DFT results

DFT (PBEsol) predicts that GaPO2S2 (space group P1) has a lowest zone-centre optic mode frequency (negative when imaginary) of 107.7 cm-1. MACE-MPA-0 (machine-learned potential) gives Sc2TiZn6 (space group P6/mmm) a second-order elastic constant C44 of 47.35 GPa, a Voigt-Reuss-Hill Poisson ratio ν_VRH of 0.225, a vL (polycrystal) of 5.133 km/s, a transverse elastic wave velocity in the polycrystal of 3.059 km/s and a Debye temperature ΘD from the average sound velocity of 395.2 K.